Calculated properties

Q: What does PET-MAD-S 1.6 (machine-learned potential) give for ordered In0.5Ga0.5Bi (space group No. 25)?
A: The lowest optical phonon frequency at Γ (imaginary shown as negative) is 24.85 cm^-1.